Simulation summary

r2SCAN shifted to the HSE06 gap run on Dion–Jacobson Nb3Pb2RbO10 finished: refractive index n (λ → ∞) = 2.22, high-frequency dielectric constant = 4.94, refractive index at 589 nm = 2.30, Δn(λ → ∞) = 0.001, double refraction for 589 nm light = 0.013, direct optical absorption onset E_onset at 1 μm⁻¹ = 3.96 eV
DFT-HSE06 run on Ca2RuP4 in P21/c finished: calculated energy band gap = 0.78 eV
DFT-r2SCAN run on Sc4Ir2Cu in R-3m finished: worst-axis ρ0λ = 14.6 ×10⁻¹⁶ Ω m²
r2SCAN+rVV10 run on orthorhombic LiK2P in No. 63 finished: mh* along a = 2.5 m0, hole effective mass along the c axis = 3.6 m0, hole effective mass along [010] = 7.9 m0
DFT-r2SCAN run on monoclinic Ag2PtSr5 in No. 15 finished: average QTAIM charge of Sr = 1.19 e, average QTAIM charge of Pt = -2.12 e, average QTAIM charge of Ag = -1.91 e
DFT-r2SCAN run on tetragonal PtY2Ge2 in No. 127 finished: yttrium electric field gradient (Vzz) = -2.37 ×10²¹ V/m², EFG asymmetry parameter η at the Y site = 0.01, germanium electric field gradient (Vzz) = -12.6 ×10²¹ V/m², EFG asymmetry parameter η at the Ge site = 0.35, abs(CQ) for Ge = 59.7 MHz, highest Ge NQR frequency = 9.85 MHz
DFT-r2SCAN run on GdCo9Si4 in I4/mcm finished: Gd magnetic moment = 6.98 μ_B, Si magnetic moment = -0.05 μ_B
DFT-r2SCAN run on monoclinic InPt6Rh in No. 12 finished: atomic volume = 15.6 Å³/atom